Calculated properties

Task: estimate the HISS result for a N$_{i}$-C$_{Si}$ pair in elemental silicon-I (spin magnetic moments of 1 and 0 μB in charge states 0 and -1, respectively) (remark: such barriers missed their lab check, and real ones can be far lower).
Answer: classical electron capture barrier at charge 0 from the configuration coordinate diagram 0.01 eV, Marcus electron-capture barrier, q = 0 0.01 eV and Marcus hole-capture barrier, q = -1 1.63 eV

Task: estimate the RPBE//rev-vdW-DF2 result for MoF$_6$* dissociation into MoF$_5$* and F* on the Si-terminated (112) surface of tetragonal MoSi$_2$ with 6.5 preadsorbed Cl atoms per nm² (cell cross-section 1.24 nm^2) (remark: the surface itself rearranges; the layer rearranges into a higher form than its reference, and a lower one may exist; may include a further rebuilding of the surface; it binds differently on the clean surface; the clean surface's value is doubtful).
Answer: E$_{TS}$(covered) − E$_{TS}$(clean), both relative to the gas phase 1.81 eV

Q: What does a mean-field microkinetic model on rev-vdW-DF2 (worse than guessing on published processes) give for thermal ALD of ScSi on Sc/Si-terminated ScSi(010) (axes c < a < b) from Sc(N(CH3)2)3, then SiHCl3, then H2 (doses: 10 Pa for 2 s then 100 Pa for 10 s then 100 Pa for 10 s, with 5 s purges) (remark: this model missed its lab check; the model has no silicide that is richer in Si; growth from the precursor alone may be false; the model has no sink for the precursor's carbon, so any that stays limits growth; some by-products' volatility is assumed; self-limited growth, with solid C favoured)?
A: The net GPC (Sc, 400 °C) is 0.64 atoms/nm².

Task: estimate the optB88-vdW//rev-vdW-DF2 result for F loss from HfF$_3$* to give HfF$_2$* and F* on the Si-terminated (210) facet of HfSi (axis convention b < c < a) (remark: this method puts whole depositions too far uphill).
Answer: reaction energy with each species adsorbed separately 0.70 eV

Task: estimate the r2SCAN+rVV10 result for the reaction NH3(g) + CH3* → NH2* + CH4(g) (exchange with a surface group; the molecule's H atom bonds to the surface group's C atom, and the rest of the molecule stays on the surface) at a surface Sc atom next to N on otherwise clean GaN(10-10) (a neighbouring N bears H, 1.32 nm² cell).
Answer: ZPE(TS) − ZPE(adsorbed state) -0.11 eV, ZPE correction to the transition state energy, referenced to the separated reactants 0.03 eV, ΔZPE_ads before reaction 0.14 eV and ZPE(separated products) − ZPE(separated reactants) 0.10 eV

Task: estimate the ωB97M-V//ωB97X-D3(BJ) result for the gas-phase dissociation IrCp(NCMe) → IrCp + MeCN (NCMe: acetonitrile) (remark: not checked against measurements).
Answer: BDE at 0 K 2.91 eV

Task: estimate the DD-RSH-CAM result for the Ru$_{i}$ defect in MgSe$_4$Zn$_3$ (P$\bar{4}$3m, cubic) (ordered alloy) (remark: a lower state may be missing; this method missed its lab check on levels).
Answer: ZPL for capture of a valence-band hole (initial charge state 0) 2.20 eV, structural relaxation energy after a defect of charge 0 captures a hole 0.32 eV, ⟨ħω⟩ (h⁺ capture, initial q = 0) 28 meV, Huang–Rhys factor S (lower bound, hole capture, q = 0) 11.2, classical activation energy for non-radiative capture of a hole by the defect with charge 0 2.79 eV and emission peak energy for radiative hole capture in charge state 0 1.88 eV

Q: What does DFT-PBEsol give for one adsorbed Co atom on a (0001)-oriented Ru substrate compressed by 1.5% along both in-plane directions (remark: not checked against measurements)?
A: The E$_d$ (hopping, easiest direction) is 0.288 eV.

Q: What does RPBE on r2SCAN geometries give for Sn migration by the vacancy mechanism in Ti3SiC2 (P63/mmc) (on Si's site, paired with a vacancy of Si) (remark: the same calculation in r2SCAN missed its lab check)?
A: The Q at fixed vacancy concentration is 0.80 eV.

Q: What does DFT-r2SCAN give for Si-doped BP (F-43m, 6.25% of B sites substituted, 2.7×10²¹ cm⁻³) (periodic dopants in the neutral charge state, lattice vectors of the r2SCAN-relaxed undoped host, spin-orbit effects omitted) (remark: not checked against measurements)?
A: The M$_{rms}$·V$_{cell}$ for dopant scattering of electrons (q = 1.39 Å⁻¹, states 0.10 eV from E$_c$) is 34 eV Å³.

Task: estimate the DFT-r2SCAN result for ordered Nb-for-Ti substitution (1 per 8 Ti sites) in titanium mononitride (Fm$\bar{3}$m, cubic) (neutral Ti7NbN8 cell of symmetry Fm-3m, in tension along [100], other stresses relaxed).
Answer: smallest titanium–nitrogen separation at maximum stress between atoms that were neighbours at zero strain 2.05 Å, longest Ti-N distance at maximum stress among pairs that are neighbours in the undeformed lattice 2.43 Å, smallest niobium–nitrogen separation at maximum stress between atoms that were neighbours at zero strain 2.13 Å and longest Nb-N distance at maximum stress among pairs that are neighbours in the undeformed lattice 2.40 Å

Q: What does DFT-r2SCAN give for the Ga$_{N}$ defect in molybdenum mononitride (Pnma, orthorhombic)?
A: The QTAIM atomic charge q(Ga) is -0.39 e, the local magnetic moment on Ga is 0 Bohr magnetons, the V$_{rel}$ is 11.7 Å3, the shortest gallium-molybdenum distance is 2.34 Å and the shortest gallium-nitrogen distance is 2.87 Å.

Q: What does RPBE//rev-vdW-DF2 give for adsorbed P(CH$_3$)$_2$ on the Al/Cu-terminated (001) facet of the η2 phase of CuAl (lattice parameters a > c > b) (remark: the same calculation in rev-vdW-DF2 missed its lab check)?
A: The E$_f$ [CH$_4$(g)/PH$_3$(g)/H$_2$(g) reference] is 0.25 eV.

Task: estimate the optB88-vdW//rev-vdW-DF2 result for the reaction AlH3(N(CH3)3)* → AlH2(N(CH3)3)* + H* on Al-terminated Al3Ta(110) precovered with 17.9 Ta per nm² (cell cross-section 1.4 nm^2) (remark: the same calculation in rev-vdW-DF2 missed its lab check on clean surfaces' barriers; no saddle, as the path falls straight to the products).
Answer: energy of the highest point on the proposed path relative to the gas-phase reactant -3.89 eV

Q: What does DFT-HSE06 give for Ag on Si's site in zinc-blende SiGe (F-43m) (an ordered alloy, charge 0, spin 1/2, about Cs symmetry, nucleus: Si with 4 Ge at 2.36 to 2.40 Å, 4.78 Å from the atom with the most spin) (remark: not the lowest state that a search found; not HSE06's ground state; may be spin-contaminated; sensitive to the k-mesh; rough, as it's sensitive to the k-mesh; the isotropic part lacks core polarization)?
A: The A$_{iso}$(²⁹Si) is 15.4 MHz and the anisotropic part b of the silicon-29 hyperfine interaction (where A∥ = a + 2b) is 3.06 MHz.

Q: What does r2SCAN + T-matrix give for V_N in wurtzite aluminium nitride (net charge +1 e) (remark: not checked against measurements; the defect's scattering is probably a little low; a charged defect's resonance can depend on the cell's size; a lower structure may have been missed; this charge state may not be the stable one)?
A: The lowest phonon resonance frequency (sharp or broad resonance) in the scattering phase shifts is 5.3 THz.

Q: What does DFT-HSE06 give for an N dangling bond (backed by two Si) with S in place of the N near the interface of nitrided SiO2 on Si(110) (0.2 Å into the Si from interface 2) (remark: one site in one model; the defect moves or rebonds away from this site; not checked against measurements)?
A: The passivation reaction energy (negative if exothermic) exchanging atoms with orthorhombic S8 and N2 molecules (Fermi level at mid-gap of Si) is 0.10 eV.

Q: What does DFT-HSE06 give for V_O + 2H near the Al$_2$O$_3$/4H-SiC(0001) interface (0.8 Å into the a-Al$_2$O$_3$ from interface 1, (0001) Si face of 4H-SiC in contact with Al$_2$O$_3$) (remark: one site in one model; the passivant doesn't stay bonded at the defect)?
A: The net spin moment, q = +4 is 0.00 Bohr magnetons.

Q: What does DFT-PBEsol give for polar o-HfO$_2$ with 6.25% of the cations replaced by Sc and 1.56% of the O sites left vacant as compensation (Hf$_{30}$Sc$_2$O$_{63}$ SQS (one configuration), (111) film strained biaxially by +3%, collective polarization reversal with role reversal of polar and spacer layers) (remark: not checked against measurements)?
A: The ferroelectric switching barrier is 51.2 meV per formula unit, the ΔE between final and initial polarization states, E$_{final}$ − E$_{initial}$, with dopants kept on their original sites is 0.1 meV per formula unit and the ferroelectric polarization P$_s$ along c, half of the total reversal 2P_s is 39.8 μC cm⁻².

Task: estimate the r2SCAN on r2SCAN+rVV10 geometries result for an In atom (bonded to 2 O of the surface) of the adsorbed product of the step O-H* + InCp → O-In* + CpH on hydroxylated wurtzite ZnO(0001), with 5.6 bridging OH per nm² (coverage 0.92 per nm²) (remark: the slab has an unscreened polarization field; the product may have lower forms).
Answer: atoms-in-molecules (AIM) charge on In in the ground state 0.68 e, Bader atomic charge q(In) in the core-hole final state, hole charge counted 1.32 e and number of electrons gained by the adsorbate on core-hole formation from Bader analysis, which overestimates the charge transfer 0.36

Task: estimate the LAK on r2SCAN geometries result for a Ga atom (with a share of the trapped electrons; neighbours O at 1.92, 1.92 and 1.98 Å; nearest metal Zn at 2.62 Å; 3.78 Å from the defect) at an O vacancy holding one H (charge -1; as H on metal; the missing O was bonded to 4 Zn; nearest metals Zn at 1.7 Å, Zn at 2.0 Å, Zn at 2.3 Å, Zn at 2.7 Å and Zn at 3.3 Å) in a-GaZnO (Ga:Zn = 1:2) (remark: such values missed their lab check; a learned potential made the glass; it may ionize in a larger cell; metals trap two of the electrons, and in HSE06 such forms are almost never as stable as charge +1; includes a lasting rearrangement of the glass).
Answer: ⁷¹Ga C_Q -22.3 MHz and electric-field-gradient (EFG) asymmetry η 0.64

Q: What does ωB97M-V//ωB97X-D3(BJ) give for the gas-phase reaction Hf(MeCp)2(CH3)2 + cyclo[OSiH2OSiH2] → Hf(OSiH2OSiH2(cyclo[C(CH3)CHCHCHCH]))(MeCp)(CH3)2 (second reactant: a molecular model of a siloxane ring of two Si; surface modeled: silica) (remark: not checked against measurements)?
A: The ΔH$_r$(T = 298 K) is -51.1 kJ/mol, the reaction Gibbs free energy (T = 100 °C, p = 1 bar) is -2.7 kJ/mol, the reaction Gibbs free energy (T = 200 °C, p = 1 bar) is 12.4 kJ/mol, the reaction Gibbs free energy (T = 300 °C, p = 1 bar) is 27.6 kJ/mol and the reaction Gibbs free energy (T = 400 °C, p = 1 bar) is 43.0 kJ/mol.

Task: estimate the result of a mean-field microkinetic model on optB88-vdW//rev-vdW-DF2 (worse than guessing on published processes) for thermal ALD of Mo on Mo(111) using CpMo(CO)2(NO) followed by NH$_3$ (doses: 10 Pa for 2 s then 100 Pa for 10 s, with 5 s purges) (remark: this model missed its lab check; the precursor already loosens a ligand as it lands; the model has no sink for the precursor's carbon, so any that stays limits growth; saturation is unsure, as dense layers rebuild the surface; no growth of Mo, with solid MoC favoured; that may be false, as this functional puts deposition too far uphill).
Answer: net GPC (Mo, 400 °C) 0.00 atoms/nm²

Task: estimate the HSE06 on r2SCAN geometries result for an O atom (bonded to 3 In and 1 Zn; 3.06 Å from the defect) at interstitial H (charge +1; as a hydroxyl; nearest metals Zn at 2.4 Å, Zn at 2.5 Å, Zn at 2.6 Å, Zn at 2.7 Å and In at 2.7 Å) in a-InZnO (In:Zn = 1:2) (remark: such values missed their lab check; a learned potential made the glass).
Answer: oxygen-17 quadrupolar coupling C_Q -1.29 MHz

Task: estimate the TASK result for near-interfacial H_i defect in an a-La$_2$O$_3$/a-SiO$_2$ stack (depth of 4.0 Å in amorphous La$_2$O$_3$ from interface 1, 1 O neighbor(s) in charge state +2, 2 La neighbor(s) in charge state -1) (remark: one site in one model; a metastable level in HSE06; the H stays a proton, with its electrons on the stack's own atoms; a charge may be bound only by the small cell; the same calculation in HSE06 missed its lab check).
Answer: thermodynamic charge-state transition energy (+1/0) measured from the valence band top of amorphous La$_2$O$_3$ 3.84 eV

Task: estimate the r2SCAN+rVV10 result for a (111)-oriented SrZrO$_3$/BaZrO$_3$ perovskite superlattice (space group P$\bar{1}$, 2 then 2 cation planes repeated, stress-free, pseudocubic axes c ≥ b ≥ a) (remark: this method missed its lab check).
Answer: wavenumber of the soft transverse optical phonon polarised along a 131 cm-1, soft-mode frequency (E ∥ b) 76 cm-1, soft-mode frequency ω$_s$ in the c direction 76 cm-1, fraction of the a-axis ionic permittivity due to the soft mode 0.24, relative contribution of the soft mode to the lattice dielectric constant along b 0.19 and fraction of the c-axis ionic permittivity due to the soft mode 0.17

Q: What does DFT-r2SCAN give for an In atom (bonded to 5 O; to 6 O without the defect; 2.60 Å from the defect) at an O vacancy (charge +2; the missing O was bonded to 4 In; nearest metals In at 2.6 Å, In at 2.7 Å, In at 2.7 Å, In at 2.8 Å and Zn at 3.4 Å) in a-InZnO (In:Zn = 1:1) (remark: such values missed their lab check, which had only other elements; a learned potential made the glass; includes a lasting rearrangement of the glass)?
A: The ¹¹⁵In C_Q is -314 MHz and the electric-field-gradient (EFG) asymmetry η is 0.44.

Task: estimate the r2SCAN+rVV10//rev-vdW-DF2 result for CH$_3$* dissociation to CH$_2$* and H* on the Rh(211) surface at a precoverage of 7.5 CH$_3$ nm⁻² (cell cross-section 1.07 nm^2) (remark: not checked against measurements; an adsorbed state may be short-lived; the slab's lower magnetic state isn't used).
Answer: reaction energy with each species adsorbed separately -0.29 eV

Task: estimate the r2SCAN + Kubo-Greenwood on PBEsol geometries result for randomly placed Cu atoms on Zr sites in ZrN (Fm-3m) (12.0 per 100 lattice sites, or 24% of the Zr sites, atoms at rest, averaged over directions) (remark: the lattice partly rebuilt itself on relaxing; not fully relaxed).
Answer: residual resistivity ρ$_0$ 242 μΩ·cm and residual resistivity per unit defect concentration 20 μΩ cm per % of sites

Task: estimate the PW6B95-D3(BJ)//ωB97X-D3(BJ) result for the gas-phase protolysis B(CH3)3 + HBr → BBr(CH3)2 + CH4.
Answer: ΔH$_r$(T = 298 K) -91.8 kJ/mol

Task: estimate the optB86b-vdW on r2SCAN geometries result for Nb migration by the vacancy mechanism in Ni2Al3 (P-3m1) (on Ni's site, paired with a vacancy of Ni) (remark: not checked against measurements; an upper bound; activation energies built on it missed their lab check).
Answer: migration barrier within the (001) plane 2.21 eV, upper bound on the migration barrier for three-dimensional diffusion 2.64 eV and energy of the highest solute–vacancy exchange transition state above the lowest-energy solute–vacancy pair 1.99 eV

Q: What does DD-PBE0 give for F occupying the oxygen site in a-InGaZnO$_4$ (on O site, pre-defect bond distances 2.02 Å to Ga and 2.11/2.16/2.29 Å to In) (remark: a learned potential made the glass; not checked against measurements; one site in one model)?
A: The Fermi level, counted upwards from the conduction band minimum, at which the ion takes two electrons and parts into a neutral O vacancy and a distant ion (charge +1) is 0.26 eV.